Calculated properties

TaI₄ (tantalum iodide) (C2/m, #12) by r2SCAN+rVV10 → d_NN(Ta–I) 2.70 angstrom
La₂Pt₄Sn₃As (lanthanum platinum tin arsenide) (P-4m2, #115) by r2SCAN → calculated band-gap energy 0.00 eV